First-principles data

We ran r2SCAN+rVV10//rev-vdW-DF2 on the reaction BH2OC(CF3)(CHC(CF3)(O))* → hfac* + BH2* on Ir(211) (hfac: hexafluoroacetylacetonate) (remark: the same calculation in rev-vdW-DF2 missed its lab check; a lower path, on which other bonds change too, may exist; the barrier may be far too high, as the path may not begin at the reactant's lowest pose; further bonds break past the saddle) and found that its ETS − E(gas-phase reactant) is -2.56 eV.
We ran LAK on r2SCAN geometries on 4H-SiC (P63mc) with Ge on 2.08% of the C sites (1.0×10²¹ cm⁻³) (periodic array of neutral dopants, site beside 4 Si (quasi-cubic), at the undoped r2SCAN lattice, site symmetry 3m, no spin-orbit coupling) (remark: not checked against measurements; another form is close in energy, and other methods may prefer it) and found that its doping-induced valence band edge shift (aligned at the host cores) is 0.361 eV, its spectral weight retained by the valence band edge is 51 %, its Ge character of the VBM is 19 %, its host-core-aligned shift of the conduction band minimum (CBM) with doping is 0.007 eV, its fraction of spectral weight preserved at the conduction band edge is 98 % and its percentage contribution of germanium to the conduction band minimum (CBM) is 1.2 %.
When the gas-phase dissociative ionization e⁻ + ZnMe(OtBu) → Zn(OtBu) + CH3⁺ + 2 e⁻ is calculated with r2SCAN-D4//ωB97X-D3(BJ) (remark: not checked against measurements), the thermochemical onset at 0 K is 13.15 eV.
When the aqueous cleavage of the Si-O bond of Si(OH)3-OSiH3 (a cluster model of SiO2) by F⁻ (no further explicit waters, etchant at 1 mol/L, associative path) is calculated with ωB97M-V/C-PCM//B3LYP-D4 (remark: this method missed its lab check; with so few waters the separated reactants lie too high, so the etchant seems too reactive), the reactant-complex free energy at 25 °C, referenced to the free reactants is -39.7 kJ/mol, the ΔG_TS1 relative to the sum of the isolated reactants (Si–F bond making, T = 25 °C) is -24.2 kJ/mol, the G(adduct intermediate) − G(separated reactants) at 25 °C is -48.8 kJ/mol, the ΔG_TS2 relative to the free reactants (Si-O breaking, T = 25 °C) is -8.1 kJ/mol and the Gibbs free energy of the product complex relative to the separated reactants at 25 °C is -26.2 kJ/mol.